Computed values

Within r²SCAN, the (100) surface of Pt5Se4 [P21/c] (ending in Se over Pt) is found to have an out-of-plane displacement of outer selenium atoms (positive away from the slab centre) of -0.17 Å.
The (100) surface of zinc-blende GaP [F-43m] (ending in half a plane of Ga over P) was studied in r²SCAN, where its out-of-plane displacement of outer gallium atoms (positive away from the slab centre) equals -1.06 Å.